Simulation summary

We ran SevenNet-l3i5 (machine-learned potential) on NbTi3O8 [P2/m, no. 10] (under biaxial strain of -1% in the (010) plane) and found that its energy relative to the unstrained cell is 2.264 meV/atom and its mean in-plane stress, positive in tension is -3.295 GPa.